Simulation summary

LuY2Cu (space group P4/mmm), on the lattice of LaY2Cu / DFT-LDA (remark: doubtful: it relaxed to a cell whose proportions differ from the given one's by over 8%) / density of states within about 0.2 eV of the Fermi level: 1.416 states/eV per atom / mean Fermi velocity: 2.552 10⁵ m/s
Mo1 Si2 V5 (space group P-4m2) / r2SCAN+SOC (remark: doubtful: the average over energy may be far from the value at the Fermi level itself, and can even change the other way) / density of states within about 0.2 eV of the Fermi level: 1.157 states/eV per atom
β-hafnium molybdate (space group C2/c), +2% biaxial strain in the (001) plane, other dimensions held / DFT (PBEsol) (remark: without LO-TO splitting) / highest zone-center phonon: 1003 cm⁻¹
In5AlAs3Bi3 (space group P3m1), -3% uniaxial strain along [11-20] / PET-OMat-S+D3(BJ) (machine-learned potential) (remark: without LO-TO splitting) / highest zone-center phonon: 340 cm⁻¹